Computed values

crystal & system & functional & remark & result \\
\hline
HfO2 (hafnium oxide) & O primary knock-on atom (PKA), baddeleyite-type monoclinic phase with a < b < c and β = 99°, 192-atom cell, T = 0 K, primary knock-on atom bonded to 4 Hf, launched ~3° off [-100] and 43° from head-on with a bonded neighbour, aimed to miss the O atom 2.2 Å ahead by 1.2 Å & r²SCAN molecular dynamics & may be off, as a trajectory didn't conserve energy well & maximum PKA displacement at a recoil energy of 20.6 eV 3.71 angstrom \\
the transition state of the gas-phase reaction RuCp2 + SiF(OSiH3)3 → RuCpF + Si(OSiH3)3(cyclo[CHCHCHCHCH]) & singlet path, step 1 of 2; second reactant: a molecular model of a fluoride; surface modeled: silica & ωB97X-D3(BJ) & - & imaginary frequency magnitude 128 cm-1; Hirshfeld group charge Q of the atoms originating from the first reactant 0.41 e \\